Calculations on CsCdScO₃ in Cmcm with r2SCAN yield an electrons per atom (filled shells, O 2p) of 5.2 and a band centre from the valence band top (filled shells, O 2p) of -1.50 eV.
With r2SCAN, we obtain for BaAgGaSn2 in I-4m2 an electrons per atom (filled shells, Ba 5p) of 6.0, a band centre from the Fermi level (filled shells, Ba 5p) of -14.15 eV, an electrons per atom (filled shells, Ag 4d) of 9.8, a band centre from the Fermi level (filled shells, Ag 4d) of -5.07 eV, an electrons per atom (filled shells, Ga 4s) of 1.3 and a band centre from the Fermi level (filled shells, Ga 4s) of -6.24 eV.
With r2SCAN, we obtain for CaCuF₅ in P2₁/c an electrons per atom (filled shells, Cu 3d) of 8.6, a band centre from the valence band top (filled shells, Cu 3d) of -3.34 eV, an electrons per atom (filled shells, F 2p) of 5.7 and a band centre from the valence band top (filled shells, F 2p) of -1.93 eV.
Calculations on TaMn4Pt15 in P4/mmm with r2SCAN yield an electrons per atom (filled shells, Ta 5d) of 3.8, a band centre from the Fermi level (filled shells, Ta 5d) of -4.15 eV, an electrons per atom (filled shells, Mn 3d) of 5.5, a band centre from the Fermi level (filled shells, Mn 3d) of -2.88 eV, an electrons per atom (filled shells, Pt 5d) of 9.0 and a band centre from the Fermi level (filled shells, Pt 5d) of -3.56 eV.
With r²SCAN+U, we obtain for Ni7(TeO3)6Cl2 in R-3 an electrons per atom (filled shells, Cl 3p) of 5.6, a band centre from the valence band top (filled shells, Cl 3p) of -2.93 eV, an electrons per atom (filled shells, O 2p) of 5.1 and a band centre from the valence band top (filled shells, O 2p) of -3.03 eV.
Calculations on PbCo(SeO₄)₂ in C2/m with r²SCAN+U yield an electrons per atom (filled shells, Pb 6s) of 1.9, a band centre from the valence band top (filled shells, Pb 6s) of -5.52 eV, an electrons per atom (filled shells, Pb 6p) of 0.8, a band centre from the valence band top (filled shells, Pb 6p) of -3.96 eV, an electrons per atom (filled shells, Co 3d) of 7.2 and a band centre from the valence band top (filled shells, Co 3d) of -2.24 eV.
Calculations on ThMoTe₂O₉ in C2/c with r2SCAN yield an electrons per atom (filled shells, Te 5s) of 1.4, a band centre from the valence band top (filled shells, Te 5s) of -7.73 eV, an electrons per atom (filled shells, Te 5p) of 1.8, a band centre from the valence band top (filled shells, Te 5p) of -3.95 eV, an electrons per atom (filled shells, O 2p) of 4.8 and a band centre from the valence band top (filled shells, O 2p) of -2.33 eV.
Calculations on La₈NiIr₃Au₄ in R-3m with r2SCAN yield an electrons per atom (filled shells, La 5d) of 2.1, a band centre from the Fermi level (filled shells, La 5d) of -2.50 eV, an electrons per atom (filled shells, La 4f) of 0.2, a band centre from the Fermi level (filled shells, La 4f) of -2.15 eV, an electrons per atom (filled shells, Ni 3d) of 8.9 and a band centre from the Fermi level (filled shells, Ni 3d) of -1.83 eV.
With r2SCAN, we obtain for CaCu₂Si₈O₂₀ in P-42₁c an electrons per atom (filled shells, Cu 3d) of 9.0, a band centre from the valence band top (filled shells, Cu 3d) of -2.60 eV, an electrons per atom (filled shells, Si 3p) of 0.9, a band centre from the valence band top (filled shells, Si 3p) of -4.90 eV, an electrons per atom (filled shells, O 2p) of 5.2 and a band centre from the valence band top (filled shells, O 2p) of -2.98 eV.
With r2SCAN, we obtain for La2Mg4RuPt in Amm2 an electrons per atom (filled shells, La 5d) of 2.6, a band centre from the Fermi level (filled shells, La 5d) of -1.98 eV, an electrons per atom (filled shells, La 4f) of 0.2, a band centre from the Fermi level (filled shells, La 4f) of -1.57 eV, an electrons per atom (filled shells, Ru 4d) of 7.8 and a band centre from the Fermi level (filled shells, Ru 4d) of -1.87 eV.
With r²SCAN+rVV10, we obtain for C₂H₈Br₃CdN in P2₁/c an electrons per atom (filled shells, C 2p) of 3.1, a band centre from the valence band top (filled shells, C 2p) of -4.78 eV, an electrons per atom (filled shells, Br 4p) of 5.7 and a band centre from the valence band top (filled shells, Br 4p) of -1.04 eV.
With r2SCAN, we obtain for IrZn₆ in Fm-3m an electrons per atom (filled shells, Ir 5d) of 8.6, a band centre from the Fermi level (filled shells, Ir 5d) of -3.51 eV, an electrons per atom (filled shells, Zn 3d) of 10 and a band centre from the Fermi level (filled shells, Zn 3d) of -8.11 eV.
Calculations on MnPt₆Cu in P4/mmm with r2SCAN yield an electrons per atom (filled shells, Mn 3d) of 5.5, a band centre from the Fermi level (filled shells, Mn 3d) of -2.98 eV, an electrons per atom (filled shells, Pt 5d) of 9.0, a band centre from the Fermi level (filled shells, Pt 5d) of -3.49 eV, an electrons per atom (filled shells, Cu 3d) of 9.7 and a band centre from the Fermi level (filled shells, Cu 3d) of -2.32 eV.
With r²SCAN+U, we obtain for Ni₅CrO₄(BO₃)₂ in Pmc2₁ an electrons per atom (filled shells, O 2p) of 5.1 and a band centre from the Fermi level (filled shells, O 2p) of -4.12 eV.
Calculations on LaCuSnSeS₂ in Cmcm with r2SCAN yield an electrons per atom (filled shells, La 5d) of 1.8, an electrons per atom (filled shells, La 4f) of 0.2, a band centre from the valence band top (filled shells, La 4f) of -1.58 eV, an electrons per atom (filled shells, Cu 3d) of 9.7, a band centre from the valence band top (filled shells, Cu 3d) of -1.98 eV and an electrons per atom (filled shells, Sn 5s) of 1.9.
With r2SCAN, we obtain for Ni2Zr3B2N3 in I4/mmm an electrons per atom (filled shells, Ni 3d) of 8.7, a band centre from the Fermi level (filled shells, Ni 3d) of -2.84 eV, an electrons per atom (filled shells, Zr 4d) of 2.5, a band centre from the Fermi level (filled shells, Zr 4d) of -4.08 eV, an electrons per atom (filled shells, B 2p) of 2.4 and a band centre from the Fermi level (filled shells, B 2p) of -5.06 eV.
Calculations on Sr6HoSc(BO3)6 in R-3 with r2SCAN yield an electrons per atom (filled shells, Ho 5d) of 1.2, a band centre from the valence band top (filled shells, Ho 5d) of -3.11 eV, an electrons per atom (filled shells, Sc 3d) of 1.2, a band centre from the valence band top (filled shells, Sc 3d) of -3.24 eV, an electrons per atom (filled shells, B 2p) of 1.0 and a band centre from the valence band top (filled shells, B 2p) of -4.04 eV.
With r2SCAN, we obtain for Sc₄Pt₃ in R-3 an electrons per atom (filled shells, Sc 3d) of 1.8, a band centre from the Fermi level (filled shells, Sc 3d) of -2.55 eV, an electrons per atom (filled shells, Pt 5d) of 9.0 and a band centre from the Fermi level (filled shells, Pt 5d) of -3.79 eV.
Calculations on La₄NiSn₃ in Pmm2 with r2SCAN yield an electrons per atom (filled shells, La 5d) of 2.1, a band centre from the Fermi level (filled shells, La 5d) of -1.59 eV, an electrons per atom (filled shells, La 4f) of 0.1, a band centre from the Fermi level (filled shells, La 4f) of -1.24 eV, an electrons per atom (filled shells, Ni 3d) of 8.9 and a band centre from the Fermi level (filled shells, Ni 3d) of -1.47 eV.
With r2SCAN, we obtain for Sc5TiRh6 in Cmmm an electrons per atom (filled shells, Sc 3d) of 1.8, a band centre from the Fermi level (filled shells, Sc 3d) of -2.92 eV, an electrons per atom (filled shells, Ti 3d) of 2.7, a band centre from the Fermi level (filled shells, Ti 3d) of -2.81 eV, an electrons per atom (filled shells, Rh 4d) of 8.4 and a band centre from the Fermi level (filled shells, Rh 4d) of -3.18 eV.
Calculations on SbO(AsO₄) in P2₁2₁2₁ with r2SCAN yield an electrons per atom (filled shells, As 4p) of 1.2, a band centre from the valence band top (filled shells, As 4p) of -4.99 eV, an electrons per atom (filled shells, O 2p) of 5.0 and a band centre from the valence band top (filled shells, O 2p) of -2.45 eV.
Calculations on Y₄MgNi in F-43m with r2SCAN yield an electrons per atom (filled shells, Y 4d) of 2.2, a band centre from the Fermi level (filled shells, Y 4d) of -1.24 eV, an electrons per atom (filled shells, Ni 3d) of 8.9 and a band centre from the Fermi level (filled shells, Ni 3d) of -2.04 eV.
With r²SCAN+rVV10, we obtain for C₁₂H₁₆ClN in P2₁ an electrons per atom (filled shells, Cl 3p) of 5.7 and a band centre from the valence band top (filled shells, Cl 3p) of -0.71 eV.
With r2SCAN, we obtain for YAg₂Zn₄ in I4/mmm an electrons per atom (filled shells, Y 4d) of 2.8, a band centre from the Fermi level (filled shells, Y 4d) of -2.39 eV, an electrons per atom (filled shells, Ag 4d) of 9.8, a band centre from the Fermi level (filled shells, Ag 4d) of -5.23 eV, an electrons per atom (filled shells, Zn 3d) of 10 and a band centre from the Fermi level (filled shells, Zn 3d) of -7.71 eV.
With r2SCAN, we obtain for Y3Fe2Ni7 in R-3m an electrons per atom (filled shells, Y 4d) of 2.3, a band centre from the Fermi level (filled shells, Y 4d) of -2.57 eV, an electrons per atom (filled shells, Fe 3d) of 6.6, a band centre from the Fermi level (filled shells, Fe 3d) of -3.27 eV, an electrons per atom (filled shells, Ni 3d) of 8.8 and a band centre from the Fermi level (filled shells, Ni 3d) of -2.10 eV.
With r2SCAN, we obtain for Mn₄Cu₂Ga₃ in P-6m2 an electrons per atom (filled shells, Mn 3d) of 5.6, a band centre from the Fermi level (filled shells, Mn 3d) of -2.94 eV, an electrons per atom (filled shells, Cu 3d) of 9.7, a band centre from the Fermi level (filled shells, Cu 3d) of -3.51 eV, an electrons per atom (filled shells, Ga 4s) of 1.3 and a band centre from the Fermi level (filled shells, Ga 4s) of -7.12 eV.
With r2SCAN, we obtain for CeRuIn₂ in Cmcm an electrons per atom (filled shells, In 5s) of 1.0, a band centre from the Fermi level (filled shells, In 5s) of -6.37 eV, an electrons per atom (filled shells, In 5p) of 2.0 and a band centre from the Fermi level (filled shells, In 5p) of -2.99 eV.
Calculations on RhZnSn₄ in I4/mcm with r2SCAN yield an electrons per atom (filled shells, Rh 4d) of 8.5, a band centre from the Fermi level (filled shells, Rh 4d) of -2.99 eV, an electrons per atom (filled shells, Zn 3d) of 10, a band centre from the Fermi level (filled shells, Zn 3d) of -8.00 eV, an electrons per atom (filled shells, Sn 5s) of 1.6 and a band centre from the Fermi level (filled shells, Sn 5s) of -7.33 eV.
Calculations on Ca₂Ni₃AuGe₄ in P-4m2 with r2SCAN yield an electrons per atom (filled shells, Ni 3d) of 8.9, a band centre from the Fermi level (filled shells, Ni 3d) of -2.00 eV, an electrons per atom (filled shells, Au 5d) of 9.6, a band centre from the Fermi level (filled shells, Au 5d) of -5.55 eV, an electrons per atom (filled shells, Ge 4s) of 1.6 and a band centre from the Fermi level (filled shells, Ge 4s) of -8.94 eV.
Calculations on Sc₂Ti₄Ga₃N₃ in C2/c with r2SCAN yield an electrons per atom (filled shells, Ga 4p) of 2.4, a band centre from the Fermi level (filled shells, Ga 4p) of -3.11 eV, an electrons per atom (filled shells, N 2p) of 4.1 and a band centre from the Fermi level (filled shells, N 2p) of -5.26 eV.
With r2SCAN, we obtain for BaZnGaAl₂ in I4mm an electrons per atom (filled shells, Ba 5p) of 5.9, a band centre from the Fermi level (filled shells, Ba 5p) of -13.31 eV, an electrons per atom (filled shells, Zn 3d) of 9.9, a band centre from the Fermi level (filled shells, Zn 3d) of -7.42 eV, an electrons per atom (filled shells, Ga 4s) of 1.3 and a band centre from the Fermi level (filled shells, Ga 4s) of -6.20 eV.
Calculations on Tl₅Ce₂F₁₂ in C2/m with r²SCAN+U yield an electrons per atom (filled shells, Tl 6s) of 1.8, a band centre from the Fermi level (filled shells, Tl 6s) of -3.96 eV, an electrons per atom (filled shells, Tl 6p) of 0.4, a band centre from the Fermi level (filled shells, Tl 6p) of -4.59 eV, an electrons per atom (filled shells, Ce 5d) of 1.1 and a band centre from the Fermi level (filled shells, Ce 5d) of -5.29 eV.